{"formula": "Ca2IrB10", "sg": "Pbam", "xc": "r2SCAN", "formation energy from the elements [eV atom⁻¹]": -0.48}
{"formula": "Co2NiRh", "sg": "I-4m2", "xc": "r2SCAN", "unscreened plasma frequency [eV]": 5.99, "RMS Fermi velocity [×10⁵ m/s]": 4.80, "figure of merit ρ0λ [×10⁻¹⁶ Ω m²]": 7.93, "ωp,min [eV]": 5.93, "ħω_p (max) [eV]": 6.12, "resistivity scaling figure of merit ρλ for the best axis [×10⁻¹⁶ Ω m²]": 7.66}
{"formula": "Ba5PtAs2O", "sg": "Cmc21", "xc": "r2SCAN+rVV10", "calculated direct gap Eg,dir with spin-orbit coupling included [eV]": 0.94}
{"formula": "Ag2GeSbTe4", "sg": "P2/m", "xc": "r2SCAN+rVV10", "mean atomic volume [Å^3/atom]": 26.3}